First-principles data

[r²SCAN] Sc4HfN4 (space group I4/m, no. 87): ΔHf = -1.90 eV atom⁻¹
[r2SCAN+rVV10] Nb2Mn3Os (space group P6_3/mmc, no. 194): ΔHf = -0.17 eV atom⁻¹